Ta2PdNi3Al2 (P3m1, No. 156) by EAM (force field) => B_0 116 GPa
Mn3B (Pnma) by r2SCAN => V/N 11.8 A^3/atom